First-principles data

| compound | space group | functional | result |
|---|---|---|---|
| Ag(XeF2)2(PF6) | I4/mcm, tetragonal | HSE06 | calculated direct band gap 2.86 eV; calculated band gap including spin-orbit coupling 2.66 eV; calculated direct band gap with SOC 2.83 eV |
| Ag4HfTe4 | I-42m, tetragonal | HSE06 | calculated direct band gap 2.53 eV; calculated band gap including spin-orbit coupling 2.17 eV; calculated direct band gap with SOC 2.43 eV |
| RuS3Cl8 | P-1, triclinic | r2SCAN+rVV10 | calculated direct band gap 2.23 eV |
| monoclinic NbO(PO4) | P21/c | HSE06 | calculated direct band gap 4.11 eV; calculated band gap including spin-orbit coupling 4.11 eV |